Simulation summary

BLYP run on AgY5 (P4/mmm), (101) surface plane, 13.6 Å film finished: D(E) averaged from about 0.2 eV below to about 0.2 eV above EF = 1.541 states/eV per atom